formula & system & theory & remark & harmonic wavenumber [cm-1] \\
\hline
α-cristobalite SiO$_{2}$(101) with a single-silanol density of 4.9 nm⁻² & band of the O-H stretch of OH bonded to Ge (one mode per cell) at the reacting site before the step Ge-O-H* + Hf(NMe2)4 → Ge-O-Hf(NMe2)3* + HNMe2 (earlier: GeCl4 binds at O-H and loses Cl as HCl, then H2O replaces the grafted group's Cl with OH, releasing HCl (three times)), 1.6 nm² supercell & rev-vdW-DF2 & such values missed their lab check in r2SCAN+rVV10 & 3675 \\